According to optB88-vdW, a vanadium-on-hafnium substitution (4-fold site) in monoclinic C5Hf2Ti6 (space group Cm) (1-in-4 replacement) has a mean density of states in a window of roughly ±0.4 eV centred on EF of 0.505 states/eV per atom.
According to PBEsol, a barium-on-strontium substitution (BaSr) in tetragonal Ga4SrY (space group I-4m2) (1-in-5 replacement) has a mean density of states in a window of roughly ±0.4 eV centred on EF of 0.572 states/eV per atom.
According to PBEsol, Sc substituting for Hf in C14 HfFe2 (space group P63/mmc) (1 in 12) has a mean density of states in a window of roughly ±0.4 eV centred on EF of 0.957 states/eV per atom, a spin polarization near the Fermi level of -7.20 %, a total spin moment ms of the cell of 33.17 Bohr magnetons and a maximum spin magnetic moment on a single atom of 1.676 Bohr magnetons.
At the r²SCAN level, a neutral Fe vacancy in Fe4CoPd2Ni (space group P4/mmm) (32-atom cell) shows a mean density of states in a window of roughly ±0.4 eV centred on EF of 0.673 states/eV per atom, a spin polarization near the Fermi level of -62.93 %, a total spin moment ms of the cell of 58.16 Bohr magnetons and a maximum spin magnetic moment on a single atom of 3.221 Bohr magnetons.
According to r²SCAN, a zinc-on-iron substitution (ZnFe) in orthorhombic Co2FeNi4Pt (space group Pmmm) (1-in-4 replacement) has a mean density of states in a window of roughly ±0.4 eV centred on EF of 0.787 states/eV per atom, a spin polarization near the Fermi level of -64.03 %, a total spin moment ms of the cell of 36.31 Bohr magnetons and a maximum spin magnetic moment on a single atom of 2.967 Bohr magnetons.
According to PBEsol, a neutral tin-on-manganese antisite defect (SnMn) in tetragonal BaMn2Sn2 (space group I4/mmm) (periodic cell with 25 atoms) has a mean density of states in a window of roughly ±0.4 eV centred on EF of 0.591 states/eV per atom, a spin polarization near the Fermi level of -2.05 %, a total spin moment ms of the cell of 4.299 Bohr magnetons and a maximum spin magnetic moment on a single atom of 3.634 Bohr magnetons.
At the r²SCAN level, a neutral niobium monovacancy (VNb) in tetragonal AlCNb (space group P4/nmm) (periodic cell with 48 atoms) shows a mean density of states in a window of roughly ±0.4 eV centred on EF of 0.420 states/eV per atom.
At the r²SCAN+SOC level, Hf5Ga2Sb (space group Fmmm) shows a mean density of states in a window of roughly ±0.4 eV centred on EF of 0.925 states/eV per atom.
According to PBEsol, a lead-on-aluminum substitution (PbAl) in tetragonal AlSc2Y (space group P4mm) (1-in-8 replacement) has a mean density of states in a window of roughly ±0.4 eV centred on EF of 1.182 states/eV per atom.
At the PBEsol level, an iron-on-rhodium substitution (FeRh) in trigonal AuRhSn2 (space group P-3m1) (1-in-9 replacement) shows a mean density of states in a window of roughly ±0.4 eV centred on EF of 0.488 states/eV per atom, a spin polarization near the Fermi level of -5.75 % and a maximum spin magnetic moment on a single atom of 1.489 Bohr magnetons.
According to LDA, monoclinic Au3CuIn (space group P21/c) has a mean density of states in a window of roughly ±0.4 eV centred on EF of 0.271 states/eV per atom.
According to r²SCAN, a neutral zirconium-on-lead antisite defect (ZrPb) in CPbZr2 MAX phase (periodic cell with 32 atoms) has a mean density of states in a window of roughly ±0.4 eV centred on EF of 0.481 states/eV per atom.
According to LDA, FeSi (space group Pm-3m) (remark: doubtful) has a mean density of states in a window of roughly ±0.4 eV centred on EF of 0.503 states/eV per atom.
According to WC, a neutral aluminum-on-zinc antisite defect (AlZn) in tetragonal AlZn (space group P4/nmm) (periodic cell with 32 atoms) (remark: doubtful) has a mean density of states in a window of roughly ±0.4 eV centred on EF of 0.341 states/eV per atom.
At the r²SCAN+rVV10+SOC level, a neutral Ta vacancy in Ta2WVS8 (space group Imm2) (24-atom cell) shows a mean density of states in a window of roughly ±0.4 eV centred on EF of 0.473 states/eV per atom.
At the HSE06 level, orthorhombic In5Sc3 (space group Cmmm) shows a mean density of states in a window of roughly ±0.4 eV centred on EF of 0.459 states/eV per atom.
At the PBEsol level, a cobalt-on-platinum substitution (CoPt) in tetragonal LaMg2Pt2 (space group I4/mmm) (1-in-10 replacement) shows a mean density of states in a window of roughly ±0.4 eV centred on EF of 0.521 states/eV per atom.
According to PBEsol, cubic Pd12W (space group Im-3) has a mean density of states in a window of roughly ±0.4 eV centred on EF of 1.126 states/eV per atom, a GH of 58.23 GPa, a Young's modulus E in the Hill approximation of 158.7 GPa, a C11 of 287.4 GPa, a C12 of 145.3 GPa and a C44 of 50.99 GPa.
At the r²SCAN level, a neutral europium monovacancy (VEu) in PbFCl-type europium oxide chloride (periodic cell with 24 atoms) shows a mean density of states in a window of roughly ±0.4 eV centred on EF of 0.888 states/eV per atom, a spin polarization near the Fermi level of 97.65 %, a total spin moment ms of the cell of 39 Bohr magnetons and a maximum spin magnetic moment on a single atom of 5.911 Bohr magnetons.
According to HSEsol, a silicon-on-aluminum substitution (SiAl) (site 2 of 3) in orthorhombic Al6Mn (dopant: Si, 2.78%) has a mean density of states in a window of roughly ±0.4 eV centred on EF of 0.219 states/eV per atom.
At the PBEsol+SOC level, Hf substituting for Sr in SrCa2Cu2 (space group P4/mbm) (1 in 6) shows a mean density of states in a window of roughly ±0.4 eV centred on EF of 0.728 states/eV per atom.
At the r²SCAN level, Pd substituting for Co (next to 4 Co, 2 Ir and 6 Ni) in IrCo6Ni5 (space group Cmmm) (1 in 18) shows a mean density of states in a window of roughly ±0.4 eV centred on EF of 0.851 states/eV per atom, a spin polarization near the Fermi level of -62.85 %, a total spin moment ms of the cell of 46.3 Bohr magnetons and a maximum spin magnetic moment on a single atom of 2.058 Bohr magnetons.
At the PBEsol level, a copper-on-gold substitution (CuAu) in cubic AuLaYZn (space group F-43m) (1-in-8 replacement) shows a mean density of states in a window of roughly ±0.4 eV centred on EF of 0.942 states/eV per atom.
At the r²SCAN level, a tantalum-on-titanium substitution (TaTi) in tetragonal NbTi2Zn3 (space group P4/mmm) (1-in-8 replacement) shows a mean density of states in a window of roughly ±0.4 eV centred on EF of 0.747 states/eV per atom.
According to PBEsol, orthorhombic Ir6LaSi6Sr2 (space group Fmmm) (remark: doubtful: it relaxed to a cell whose proportions differ from the given one's by over 8%) has a mean density of states in a window of roughly ±0.4 eV centred on EF of 0.317 states/eV per atom and an energy of mixing ΔE_mix (reference states: SrIr2Si2 and LaIr2Si2, both in space group I4/mmm) of -1.132 meV/atom.
According to r²SCAN, a tantalum-on-vanadium substitution (Ta_{V}) (site 2 of 2) in tetragonal Ir5MnV4 (space group P4/mmm) (dopant: Ta, 25%) has a mean density of states in a window of roughly ±0.4 eV centred on EF of 0.717 states/eV per atom, a spin polarization near the Fermi level of 17.65 %, a total spin moment ms of the cell of 7.033 Bohr magnetons and a maximum spin magnetic moment on a single atom of 3.815 Bohr magnetons.
At the BEEF-vdW level, CuAu3 (space group P63/mmc) shows a mean density of states in a window of roughly ±0.4 eV centred on EF of 0.284 states/eV per atom.
At the MS-PBEl level, tetragonal Pd9WZn2 (space group P4/mmm) shows a mean density of states in a window of roughly ±0.4 eV centred on EF of 0.668 states/eV per atom.
At the BEEF-vdW level, a neutral Pd-on-Ti antisite (site 1 of 2) in Ti2Pt3Pd3 (space group P63/mmc) (48-atom cell) shows a mean density of states in a window of roughly ±0.4 eV centred on EF of 0.530 states/eV per atom.
At the PBEsol+SOC level, an arsenic-on-phosphorus substitution (AsP) in tetragonal CaP2Rh2 (space group I4/mmm) (dopant: As, 25%) shows a mean density of states in a window of roughly ±0.4 eV centred on EF of 0.572 states/eV per atom.
According to PBEsol, AgCu2 (space group Fd-3m) has a mean density of states in a window of roughly ±0.4 eV centred on EF of 0.297 states/eV per atom.
According to rVV10, Al substituting for Sn in SnZrNb2S8 (space group P3m1) (1 in 4) has a mean density of states in a window of roughly ±0.4 eV centred on EF of 0.452 states/eV per atom.